Simulation summary

With r2SCAN+rVV10, we obtain for C<sub>10</sub>H<sub>8</sub>BrN (P2<sub>1</sub>/c) an electrons per atom (filled shells, Br 4p) of 5.0 and a band centre from the valence band top (filled shells, Br 4p) of -3.50 eV.
With r2SCAN+rVV10, we obtain for La<sub>5</sub>SbSe<sub>4</sub> (Immm) a resistivity times mean free path along worst axis of 22.4 ×10⁻¹⁶ Ω m².